Calculated properties

When the gas-phase dissociative electron attachment e⁻ + PCl2(NEt2) → PCl2⁻ + NEt2 is calculated with ωB97M-V//ωB97X-D3(BJ) (remark: not checked against measurements), the 0 K thermochemical limit for the reaction is 1.49 eV.
We ran CCSD(T)//ωB97X-D3(BJ) on the gas-phase dissociative electron attachment e⁻ + Nb(O)Me → NbMe⁻ + O (remark: not checked against measurements; some of this molecule's thresholds have a large triples correction; a ground state's spin is unsure) and found that its 0 K thermochemical limit for the reaction is 6.95 eV.
When the gas-phase ion-pair formation e⁻ + Mo(MeCp) → Mo⁺ + MeCp⁻ + e⁻ is calculated with B2GP-PLYP-D3(BJ)//ωB97X-D3(BJ) (remark: not checked against measurements), the 0 K thermochemical limit for the reaction is 7.69 eV.
We ran B2GP-PLYP-D3(BJ)//ωB97X-D3(BJ) on the gas-phase dissociative ionization e⁻ + HfCl(OEt) → HfCl⁺ + OEt + 2 e⁻ (remark: not checked against measurements; the spin-orbit correction may lower a closed shell slightly too much; a structure keeps a stray imaginary mode) and found that its 0 K thermochemical limit for the reaction is 12.49 eV.
We ran ωB97M-V//ωB97X-D3(BJ) on the gas-phase dissociative ionization e⁻ + MgCp(SMe) → Mg(SMe) + Cp⁺ + 2 e⁻ (remark: not checked against measurements) and found that its 0 K thermochemical limit for the reaction is 11.93 eV.
We ran ωB97M-V//ωB97X-D3(BJ) on dissociative attachment of a free electron to an isolated IO molecule to form O⁻ and I (remark: not checked against measurements) and found that its 0 K thermochemical limit for the reaction is 0.69 eV.
When the gas-phase dissociative ionization e⁻ + MgEt2 → MgEt⁺ + C2H5 + 2 e⁻ is calculated with PBE0-D3(BJ)//ωB97X-D3(BJ) (remark: not checked against measurements), the 0 K thermochemical limit for the reaction is 8.66 eV.
We ran B2GP-PLYP-D3(BJ)//ωB97X-D3(BJ) on the gas-phase dissociative ionization e⁻ + GeH3(OMe) → GeH3⁺ + OCH3 + 2 e⁻ (remark: not checked against measurements) and found that its 0 K thermochemical limit for the reaction is 11.65 eV.
We ran PBE0-D3(BJ)//ωB97X-D3(BJ) on the gas-phase DEA channel Sn(NH2) + e⁻ → Sn⁻ + NH2 (remark: not checked against measurements) and found that its 0 K thermochemical limit for the reaction is 1.72 eV.
We ran ωB97M-V//ωB97X-D3(BJ) on the gas-phase dissociative ionization e⁻ + TiH(NHMe)3 → Ti(NHMe)3⁺ + H + 2 e⁻ (remark: not checked against measurements) and found that its 0 K thermochemical limit for the reaction is 8.61 eV.
We ran B2GP-PLYP-D3(BJ)//ωB97X-D3(BJ) on the gas-phase dissociative electron attachment e⁻ + Co(CO)2(NO)(OH2) → Co(CO)2(OH2)⁻ (as loosely held pieces) + NO (remark: not checked against measurements; a ground state's spin is unsure) and found that its 0 K thermochemical limit for the reaction is 1.17 eV.
When the reaction CoHF2(g) + e⁻ → CoHF⁺(g) + F⁻(g) + e⁻ is calculated with ωB97M-V//ωB97X-D3(BJ) (remark: not checked against measurements; spin-contaminated), the 0 K thermochemical limit for the reaction is 10.74 eV.